First-principles data

1. CaLuCuSeS₂ (Cmcm, orthorhombic): DFT-r2SCAN NN Cu–S separation 2.29 angstrom, NN Cu–Se separation 2.45 angstrom, NN Lu–S separation 2.68 angstrom, NN Ca–S separation 2.93 angstrom
2. V₁₂Au₃Al (Pmmm, orthorhombic): DFT-r2SCAN smallest vanadium–vanadium separation d_min 2.37 angstrom, NN V–Al separation 2.68 angstrom, NN V–Au separation 2.71 angstrom
3. Ba₃MnPu₂O₉ (P3̄m1, trigonal): r2SCAN+U NN Pu–O separation 2.10 angstrom, NN Mn–O separation 2.12 angstrom, NN Ba–O separation 2.94 angstrom
4. K2BiNpS4 (P2/m): r2SCAN+rVV10 NN Np–S separation 2.83 angstrom, NN Bi–S separation 2.85 angstrom, NN K–S separation 3.17 angstrom